Calculated properties

| Crystal | Symmetry | Functional | Remark | Result |
|---|---|---|---|---|
| Rb₂GaCrF₆ | #225 | HSE06 hybrid DFT | - | calculated direct band gap 4.51 eV |
| Sc₂FeZn₆ | #12 | r2SCAN meta-GGA | - | B0 93 GPa |
| MgHf₃Ir₄ | #166 | r2SCAN meta-GGA | - | Hf 5d PDOS at EF (states/eV/Hf atom) 0.40; Ir 5d PDOS at EF (states/eV/Ir atom) 0.80 |
| Ca₃Pt₃Si | #12 | r2SCAN meta-GGA | - | DOS at EF with SOC 0.40 per eV per atom; cohesive energy per atom with spin-orbit coupling (SOC) 4.73 eV atom⁻¹ |
| CuAl₂S₄ | #227 | r2SCAN meta-GGA | - | ηQ(S) 0.00; absolute value of the nuclear quadrupole coupling constant of sulfur 3.80 MHz; highest NQR transition frequency for S 1.90 MHz |
| gamma-Au₅Zn₈ | #217 | r2SCAN meta-GGA | - | B0 126 GPa |
| Ra₂ZnAs₂ | #72 | r2SCAN+rVV10 | - | ΔE_hull 0.0 meV atom⁻¹; cohesive energy per atom 3.28 eV atom⁻¹; crystallographic density Dx 6.85 g/cc; formation energy per atom including spin-orbit coupling -1.052 eV atom⁻¹ |
| Sr₄Pd | #221 | r2SCAN meta-GGA | - | absorption cross section per unit volume of a small sphere in water from 400 to 700 nm 59 μm²/μm³; absorption cross section per unit volume of a small sphere in water from 700 to 1350 nm 6.5 μm²/μm³ |
| NbNi₄Ru | #216 | r2SCAN+SOC | - | net spin magnetization 0.33 T |
| Y₂AgAl₃ | #69 | r2SCAN meta-GGA | - | cell volume per atom 21.5 Å³/atom |
| Ca₂Rh₃Sn₅ | #36 | r2SCAN meta-GGA | - | N(EF) 0.54 per eV per atom |
| Cd₂SnGeP₄ | #82 | r2SCAN meta-GGA | - | electron eff. mass (ab plane) 0.10 mₑ; electron effective mass along [001] 0.093 mₑ |
| Ba₃YbInS₆ | #167 | r2SCAN+rVV10 | - | absolute value of the nuclear quadrupole coupling constant of indium 31.4 MHz; highest NQR transition frequency for In 5.21 MHz; EFG tensor eigenvalue Vzz for S 4.36 ×10²¹ V/m²; ηQ(S) 0.32; absolute value of the nuclear quadrupole coupling constant of sulfur 7.32 MHz; highest NQR transition frequency for S 3.72 MHz |
| Li₄Fe₃AlO₈ | #166 | r2SCAN+U | - | basal-plane hole effective mass 2.3 mₑ |
| Mn₅In₃O₁₂ | #1 | HSE06 hybrid DFT | - | calculated band gap in one spin channel 4.50 eV |
| Al₂Se₂IBr | #8 | r2SCAN+rVV10 | - | minimum aluminum–bromine bond distance d_min 2.26 Å; minimum aluminum–selenium bond distance d_min 2.44 Å; minimum aluminum–iodine bond distance d_min 2.47 Å |
| Hf5Si3 | P63/mcm | r2SCAN meta-GGA | metallic, and in good metals electrons carry most of the heat | electronic thermal conductivity from the Wiedemann–Franz law at room temperature 20 W/(m K); Pugh's ratio B/G 1.55; longitudinal speed of sound 4.98 km/s; transverse wave speed cT 2.93 km/s; average elastic wave velocity vm 3.25 km/s; θD 367 K; amorphous limit of the lattice thermal conductivity 0.87 W/(m K) |
| FeNiAl₂ | #123 | r2SCAN meta-GGA | - | average QTAIM charge of Fe -2.13 e; average QTAIM charge of Ni -1.62 e; average QTAIM charge of Al 1.87 e |
| MgAu₇Al₂ | #139 | r2SCAN meta-GGA | - | B0 121 GPa |
| Ni₅Rh₂Pd₂ | #2 | r2SCAN meta-GGA | - | N(EF) 1.02 per eV per atom |
| Ba₃Au | #62 | r2SCAN meta-GGA | - | DOS at EF with SOC 0.86 per eV per atom |
| Sr₃Fe₂O₅Cl₂ | #139 | r2SCAN+U | - | minimum iron–oxygen bond distance d_min 1.88 Å; minimum strontium–oxygen bond distance d_min 2.54 Å; minimum iron–chlorine bond distance d_min 3.00 Å |
| Cs2ZnH4 | Pnma | r2SCAN meta-GGA | - | Pugh's ratio B/G 1.60; longitudinal speed of sound 2.70 km/s; transverse wave speed cT 1.58 km/s; average elastic wave velocity vm 1.75 km/s; θD 187 K; amorphous limit of the lattice thermal conductivity 0.42 W/(m K) |
| LaSeF | Pnma | r2SCAN+rVV10 | - | n-type DOS effective mass 5.0 mₑ; conduction band effective density of states Nc at room temperature 2.8e+20 cm^-3; CB1–CB2 separation 0.00 eV; effective mass (holes) 1.9 mₑ; valence band DOS mass 5.3 mₑ; effective density of states at the valence band edge at room temperature 3.1e+20 cm^-3 |